DFT results

SSe$_{3}$TiW in C2/m by DFT (LDA) → density of states within about 0.4 eV of the Fermi level 0.606 states/eV per atom
GaN$_{8}$ScY$_{6}$ in P2/m by DFT (LDA) (remark: doubtful: it includes the strain energy of another functional's geometry) → formation energy -1.81 eV/atom
Pb$_{2}$SeTe$_{3}$Zn$_{2}$ in P$\bar{4}$m2, under an applied pressure of 1.5 GPa by DFT (r2SCAN) → change in volume -3.962 %
Cd4S2SeTe in P3m1 by DFT (LDA) (remark: without LO-TO splitting) → highest zone-center phonon 291 cm-1
Cl$_{6}$Cu$_{2}$Mo in R$\bar{3}$, (0001) biaxial strain, ε = +1.5% by r2SCAN+D3(BJ) → lattice constant a 6.296 Å, lattice constant c 17.27 Å, density 3.661 g/cm³, mean distance to the nearest neighbour 2.240 Å, shortest distance from Cl to its first shell of neighbours 2.219 Å, longest distance from Cl to its first shell of neighbours 2.414 Å
La$_{2}$ScTe in Cmme by PET-MAD-S 1.6 (machine-learned potential) → formation energy -0.50 eV/atom
Nb$_{7}$Pt in R$\bar{3}$m by GFN1-xTB (tight binding) → volume 18.3 Å³/atom
KRb2Ag3BiSb in R3m by hybrid DFT (HSE06) → volume 35.0 Å³/atom
HfSiC2 in R3m by PET-OMAD-S (machine-learned potential) → volume 13.0 Å³/atom
Ga$_{7}$Ni$_{2}$Sc in I4/mmm by SevenNet-0 (machine-learned potential) → bulk modulus 80 GPa
Cu$_{2}$RhSc$_{4}$Sn in R$\bar{3}$m by PET-OMat-S (machine-learned potential) → lowest optical phonon at the zone centre (negative if imaginary) 70.21 cm⁻¹
Nb$_{2}$O$_{6}$Sr in Pbcn by MACE-MPA-0 (machine-learned potential) → formation energy -2.95 eV/atom
AgBr$_{3}$ in R$\bar{3}$m by GFN1-xTB (tight binding) → elastic constant C11 27.24 GPa, elastic constant C12 18.47 GPa, elastic constant C13 37.74 GPa, elastic constant C33 112.3 GPa, elastic constant C44 0.25 GPa
Hg$_{2}$MgS$_{3}$ in Imm2 by hybrid DFT (HSE06) → lattice constant a 4.142 Å, lattice constant b 12.36 Å, lattice constant c 5.808 Å, density 5.825 g/cm³, mean distance to the nearest neighbour 2.490 Å
Co2RuNi2Al5 in P4mm by N12 → magnetic moment 0.03 μB/atom
TiW2NiSi4 in Pm, +1.2% uniaxial strain along [010] by r2SCAN+rVV10 → density of states within about 0.2 eV of the Fermi level 0.608 states/eV per atom, energy relative to the unstrained cell 0.622 meV/atom, uniaxial stress, positive in tension 1.248 GPa